First-principles data

When the 10 O atoms (those within 4 Å of the defect) at an O vacancy (charge 0; the missing O was bonded to 3 Zn; nearest metals Zn at 1.5 Å, Zn at 1.7 Å, Zn at 1.7 Å, Zn at 2.9 Å and Zn at 3.2 Å) in amorphous ternary oxide containing indium and zinc in a mole ratio of 1 to 2 is calculated with r2SCAN (remark: not checked against measurements; a learned potential made the glass), the mean initial-state ΔEB(O 1s) relative to the same atoms with no defect is -0.01 eV.
When the 12 O atoms (those within 4 Å of the defect) at an O vacancy holding one H (charge +1; as H on metal; the missing O was bonded to 1 In, 1 Ga and 1 Zn; nearest metals Ga at 1.7 Å, In at 2.3 Å, Zn at 2.4 Å, In at 3.3 Å and Zn at 3.3 Å) in amorphous mixed oxide of indium, gallium and zinc in the atomic proportions 2:1:2 is calculated with r2SCAN (remark: not checked against measurements; a learned potential made the glass; without the cell's charged background, about 0.2 eV higher per unit of positive charge), the mean initial-state ΔEB(O 1s) relative to the same atoms with no defect is 0.01 eV.
We ran r2SCAN on the 13 O atoms (those within 4 Å of the defect) at an O vacancy (charge +2; the missing O was bonded to 2 Ga and 1 Zn; nearest metals Ga at 2.1 Å, Zn at 2.1 Å, Ga at 2.5 Å, Zn at 2.8 Å and Ga at 3.1 Å) in amorphous ternary oxide containing gallium and zinc in a mole ratio of 2 to 1 (remark: not checked against measurements; a learned potential made the glass; includes a lasting rearrangement of the glass; without the cell's charged background, about 0.2 eV higher per unit of positive charge) and found that its mean initial-state ΔEB(O 1s) relative to the same atoms with no defect is 0.14 eV.